Computed values

PtSe2 (space group R-3m, No. 166) by DD-r²SCANH with spin-orbit coupling -> difference between the lowest direct and fundamental band gaps (E_dir − Eg) in DD-r2SCANH 0.48 eV
Al4CoFe3 (space group P4/mmm, No. 123), (104) facet by r2SCAN -> surface formation energy 2.09 J/m²